DFT results

Calculations on a two-dimensional crystal of HfSSe with r2SCAN (remark: doubtful) yield an electron affinity of 5.00 eV.

Calculations on tetragonal Fe₂YB₂ in #139 with PBE yield a density of states within about 0.2 eV of the Fermi level of 0.731 states/eV per atom, a spin polarisation near the Fermi level of -44.51 % and a largest spin moment on one atom of 0.726 μB.

Calculations on As_P (3-fold site) in monoclinic Au₂P₃ in #12 (1 out of 18) with r2SCAN yield a substitution energy of 0.11 eV.

Calculations on the (1 1 0) surface plane of orthorhombic VTiGe₂Si₂ in #22 (slab thickness = 10.3 Å) with r2SCAN yield a density of states within about 0.2 eV of the Fermi level of 0.623 states/eV per atom.